Computed values

* CaAg2SeTe (P3m1, trigonal): r2SCAN hole mass (harmonic mean over directions) 0.312 m_e
* MgHgS2 (R-3m): r2SCAN+D3(BJ) hole mass (harmonic mean over directions) 1.097 m_e